Computed values

| Formula | Symmetry | Case | Functional | Remark | Result | observed |
|---|---|---|---|---|---|---|
| Sr2CuO2Br2 | I4/mmm | (100) surface, 4.0 Å film | PBE | - | vacuum work function 5.35 eV | - |
| hexagonal MoN | P6$_3$/mmc, hexagonal | - | PBE | - | lattice parameter along the a axis 2.857 Å; lattice constant c 11.40 Å; crystal density 9.066 g cm⁻³; mean nearest-neighbour (NN) spacing 2.164 Å; minimum atomic pair distance r$_{min}$ 2.147 Å | MoN (hexagonal): density = 9.2 g/cm³ (298 K) |
| rhombohedral Li$_2$AgIn$_2$ | R3m, rhombohedral | - | LDA | - | DOS near E$_F$ (about ±0.4 eV) 0.229 states/eV per atom | - |
| rhombohedral ordered In$_{1.5}$Al$_{0.5}$O$_3$ | R3, rhombohedral | $\mathrm{v_{In}}^{0}$ (site 3 of 3), 40-atom cell, from the pure elements | PET-OMat-S+D3(BJ) (machine-learned potential) | - | formation enthalpy 8.28 eV | - |
| (11$\bar{2}$0)-oriented rhombohedral Nb$_4$C$_3$ surface | R3m, rhombohedral | 4.7 Å film | PBEsol | - | mean nearest-neighbour (NN) spacing 2.065 Å; film thickness (nucleus to nucleus) 3.063 Å; minimum atomic pair distance r$_{min}$ 2.004 Å | - |
| rhombohedral ordered Ga$_{0.5}$Al$_{0.5}$P | R3m, rhombohedral | $\mathrm{Ga_{Al}}^{0}$, 28-atom cell, from the pure elements | LDA | doubtful: it includes the strain energy of another functional's geometry | formation enthalpy 0.45 eV | - |
| (010)-oriented monoclinic ordered ZnS$_{0.5}$Se$_{0.5}$ surface | Cm, monoclinic | 5.8 Å film | MACE-MPA-0 (machine-learned potential) | - | E$_{surf}$ 0.33 J m⁻² | - |
| trigonal InGa$_3$TeSe$_3$ | P3m1, trigonal | - | PBE+D3(BJ) | - | lattice parameter along the a axis 3.908 Å; lattice constant c 16.29 Å | - |
| (010)-oriented orthorhombic Ta$_2$O$_5$ surface | Cmmm, orthorhombic | 13.0 Å film | RPBE | - | electron affinity (EA) 4.44 eV | Ta2O5 (phase not stated): electron affinity = 3.3 eV |
| Hf5ZrN6 | P-6m2 | - | PBEsol | - | C$_{33}$ 574.5 GPa; C$_{44}$ 137.2 GPa; isotropic Poisson ratio (VRH) 0.245 | - |
| α-TiCl$_3$ | R$\bar{3}$, rhombohedral | 2D sheet, 1 layer | r²SCAN+rVV10 | - | highest spin magnetic moment among all atomic sites 0.894 μB | - |
| Li$_2$AgCd | - | film, in (100) orientation,, about 11 Å thick ({110} on the underlying cubic axes) | PBE | doubtful | DOS near E$_F$ (about ±0.2 eV) 0.403 states/eV per atom | - |
| Cs2Rb2Cl3Br | Pmm2 | neutral Cs vacancy (site 2 of 2), under +0.8% of biaxial strain in the (100) plane ({110} on the underlying tetragonal axes), 32-atom cell | LDA | doubtful: the moment doesn't fit the electron count, so bands are partly filled on this k-mesh | calculated widest DOS gap near the Fermi level E$_F$ 4.306 eV; calculated occupied-unoccupied gap 0.000 eV | - |
| InAlSb2 | R3m | (11-20) surface, 4.4 Å film | LDA | - | electron affinity (EA) 3.96 eV | - |
| (100)-oriented tetragonal CdZn$_2$S$_2$Se surface | I$\bar{4}$m2, tetragonal | 7.9 Å film | PBEsol+D3(BJ) | - | E$_{vac}$ − E$_{VBM}$ 5.83 eV | - |
| rhombohedral ordered Mg$_{0.5}$Zn$_{0.5}$O | R$\bar{3}$m, rhombohedral | $\mathrm{v_{Mg}}^{0}$, 28-atom cell | PBE | doubtful: the moment doesn't fit the electron count, so bands are partly filled on this k-mesh | total magnetic moment per cell 1.81 μB; highest spin magnetic moment among all atomic sites 0.104 μB | - |
| (101)-oriented tetragonal CoNiSi$_4$ surface | P4/mmm, tetragonal | 12.3 Å film | PBE | doubtful: it includes the strain energy of another functional's geometry | E$_{surf}$ 1.31 J m⁻² | - |
| (11$\bar{2}$0)-oriented hexagonal RuIr surface | P$\bar{6}$m2, hexagonal | 9.6 Å film | PBE | - | DOS near E$_F$ (about ±0.2 eV) 1.414 states/eV per atom | - |
| monoclinic In$_2$Al$_8$P$_5$Sb$_4$As | Cm, monoclinic | - | PBE | - | calculated VBM–CBM gap 0.55 eV | - |
| (0001)-oriented rhombohedral GaP surface | R$\bar{3}$m, rhombohedral | 12.6 Å film | PBE | doubtful: it includes the strain energy of another functional's geometry | E$_{surf}$ 1.51 J m⁻² | GaP (zinc-blende, F-43m): surface energy = 1.9 J/m² ((110) face) |
| (11$\bar{2}$0)-oriented w-BN surface | P6$_3$mc, hexagonal | 7.7 Å film | PBE | - | E$_{surf}$ 2.19 J m⁻² | - |
| tetragonal Na$_2$CuInP$_2$ | P$\bar{4}$m2, tetragonal | - | PET-OMat-S (machine-learned potential) | - | average volume per atom 20.2 Å^3/atom | - |
| orthorhombic ordered Sn$_{0.5}$Ge$_{0.5}$ | Fmmm, orthorhombic | $\mathrm{Zn_{Ge}}$, under +3% of biaxial strain in the (001) plane, 10% Zn | rev-vdW-DF2 | - | DOS near E$_F$ (about ±0.4 eV) 0.445 states/eV per atom | - |
| (11$\bar{2}$0)-oriented trigonal B$_2$PSb surface | P3m1, trigonal | 6.9 Å film | revPBE | - | calculated lowest direct band-gap energy E$_{dir}$ 0.950 eV | - |